DFT results

wurtzite AlN (P63mc), Zr on Al's site next to interstitial N, charge -1, spin 1/2, about C1 symmetry, nucleus: Al with 4 N at 1.76 to 1.91 Å, 3.36 Å from the atom with the most spin by PBEsol on HSE06 geometries (remark: this charge is never the stable one) -> ²⁷Al quadrupolar coupling constant -8.22 MHz, N↑ − N↓ in the atom's Voronoi cell 0.002 electrons
alpha-aluminum oxide, Zn_Al-Zr_Al associate, charge +1, spin 1/2, about C1 symmetry, nucleus: Al with 6 O at 1.82 to 2.00 Å, 1.86 Å from the atom with the most spin by PBEsol on HSE06 geometries -> ²⁷Al quadrupolar coupling constant -3.16 MHz, N↑ − N↓ in the atom's Voronoi cell -0.004 electrons